Simulation summary

At the r2SCAN level, K₅NO₄(NO₃)₂ [No. 44] shows a volume per atom of 14.6 A^3/atom.